Simulation summary

| Crystal | Space group | experimental value | Method | Superconducting temperature by anisotropic Eliashberg theory [K] |
|---|---|---|---|---|
| ZrB12 | Fm-3m | superconducting temperature = 6 K (UB12 type, single crystal) | anisotropic Eliashberg theory in PBEsol | 3.0 |